According to LAK ΔSCF on r2SCAN geometries, an O atom (neighbours In at 2.05 Å (which has 5 O), In at 2.08 Å (6 O), In at 2.12 Å (6 O); 3.73 Å from the defect) at an O vacancy (charge 0; the missing O was bonded to 2 In and 1 Ga; nearest metals Ga at 1.1 Å, In at 2.0 Å, In at 3.0 Å, Zn at 3.2 Å and In at 3.6 Å) in amorphous InGaZnO4 generated with a cooling rate of 270 K/ps (remark: not checked against measurements; a learned potential made the glass; includes a lasting rearrangement of the glass) has a ΔE_B(O 1s) with respect to the pristine-film O average of -0.75 eV.